Simulation summary

| crystal | system | method | remark | result |
|---|---|---|---|---|
| substitutional P on the N site at the 180° domain wall lying in the (10-10) plane of wurtzite AlN | zigzag IDB* wall, defect charge q = 0, A_wall = 185 Å² per defect | LDA on r2SCAN+rVV10 geometries | not checked against measurements | domain-wall binding energy of the defect (positive = bound) 0.036 eV; absolute energy difference between the two domains 0.000 eV |
| magnesium substituted on the hafnium site at the 180° domain wall on (100) in ferroelectric Pca2_1 HfO2 | DW with inverted tetragonal pattern and registered polar layers, defect charge -2, at (0, 0, 0) in non-polar parent-cell coordinates, wall area per defect 51 Å² | HSE06 on r2SCAN+rVV10 geometries | not checked against measurements; uncorrected for its images' field, which can attract the wall | domain-wall binding energy of the defect (positive = bound) 0.315 eV; absolute energy difference between the two domains 0.002 eV |
| gadolinium substituted on the zirconium site at the 180° domain wall on (100) in ferroelectric Pca2_1 ZrO2 | defect at (0, 0, 0) of the nonpolar prototype cell, charge state -1, one per 51 Å² of a wall that preserves the tetragonal pattern and polar-layer registry | r2SCAN on r2SCAN+rVV10 geometries | not checked against measurements; the fixed cell favours places midway through a step; uncorrected for its images' field, which can attract the wall | domain-wall binding energy of the defect (positive = bound) 0.086 eV |
| missing O atom at the (010) 180° domain wall of ferroelectric orthorhombic HfO2 (space group Pca2₁) | with the tetragonal pattern kept and the polar layers in register, at -2% biaxial strain across the polar axis, charge 0, defect at (0.25, 0.75, 0.25) of the non-polar parent's cell, 3-fold O site, one defect per 52 Å² of wall | LDA on r2SCAN+rVV10 geometries | not checked against measurements | domain-wall binding energy of the defect (positive = bound) 0.061 eV; absolute energy difference between the two domains 0.000 eV |
| substitutional Ca on the Zn site at the 180° domain wall lying in the (21-30) plane of wurtzite ZnO | IDB* wall with one kink per 2.5 unit cells, moving by kink propagation, q = 0, wall area per defect 89 Å² | LDA on r2SCAN+rVV10 geometries | not checked against measurements | domain-wall binding energy of the defect (positive = bound) 0.099 eV; absolute energy difference between the two domains 0.001 eV |
| substitutional La on the Al site at the 180° domain wall lying in the (10-10) plane of wurtzite AlN | zigzag IDB* wall, defect charge q = 0, A_wall = 185 Å² per defect | LDA on r2SCAN+rVV10 geometries | not checked against measurements; a deeper place may be missing | domain-wall binding energy of the defect (positive = bound) 0.061 eV |
| substitutional Yb on the Ga site at the 180° domain wall lying in the (21-30) plane of wurtzite GaN | IDB* wall with one kink per 2.5 unit cells, moving by kink propagation, q = 0, wall area per defect 87 Å² | LDA on r2SCAN+rVV10 geometries | not checked against measurements | domain-wall binding energy of the defect (positive = bound) 0.131 eV; absolute energy difference between the two domains 0.000 eV |